Within r²SCAN+rVV10, In5Sb6 [P-3m1, no. 164] is found to have a formation enthalpy of -0.06 eV per atom. Within r²SCAN, Ti6CuGa [F4132, no. 210] is found to have a formation enthalpy of -0.20 eV per atom.